DFT results

As₂GeMg₂P₂Si (P1, #1), P1 order with 50% unlike pairs by r²SCAN → energy relative to the C2 order with 67% unlike pairs 2.798 meV/atom